Within r2SCAN+rVV10 + harmonic transition-state theory on rescaled r2SCAN geometries and vibrations, O migration by the interstitial mechanism in Ru2Al3 [I4/mmm] (in the fastest direction, within the (001) plane) (remark: not checked against measurements) is found to have a log10 of the diffusivity in m²/s (100 °C) of -10.9, a log10 of the diffusivity in m²/s (400 °C) of -8.9, a log10 of the diffusivity in m²/s (800 °C) of -8.0, an activation energy of diffusion (Arrhenius slope at 400 °C) of 0.32 eV and a log10 of the diffusion prefactor D0 in m²/s (400 °C) of -6.5. Within RPBE + harmonic transition-state theory on rescaled r2SCAN geometries and vibrations, N(i) migration in ruthenium (Ru) [P63/mmc] (along the [001] axis of maximum diffusivity) (remark: the same calculation in r2SCAN missed its lab check on diffusivities) is found to have a log10 of the diffusivity in m²/s (100 °C) of -18.8, a log10 of the diffusivity in m²/s (400 °C) of -13.3, a log10 of the diffusivity in m²/s (800 °C) of -10.8, an activation energy of diffusion (Arrhenius slope at 400 °C) of 0.91 eV and a log10 of the diffusion prefactor D0 in m²/s (400 °C) of -6.5. H migration by the interstitial mechanism in Ni2Al3 [P-3m1] (no tunneling, in the fastest direction, nearly isotropic) was studied in PBEsol + harmonic transition-state theory on rescaled r2SCAN geometries and vibrations (remark: not checked against measurements), where its log10 of the diffusivity in m²/s (100 °C) equals -14.4, its log10 of the diffusivity in m²/s (400 °C) equals -10.6, its log10 of the diffusivity in m²/s (800 °C) equals -8.9, its activation energy of diffusion (Arrhenius slope at 400 °C) equals 0.64 eV and its log10 of the diffusion prefactor D0 in m²/s (400 °C) equals -5.9. Within PBEsol + harmonic transition-state theory on rescaled r2SCAN geometries and vibrations, H(i) migration in scandium trialuminide (Al3Sc) [Pm-3m] (tunneling neglected) (remark: not checked against measurements) is found to have a log10 of the diffusivity in m²/s (100 °C) of -9.6, a log10 of the diffusivity in m²/s (400 °C) of -8.3, a log10 of the diffusivity in m²/s (800 °C) of -7.7, an activation energy of diffusion (Arrhenius slope at 400 °C) of 0.21 eV and a log10 of the diffusion prefactor D0 in m²/s (400 °C) of -6.7.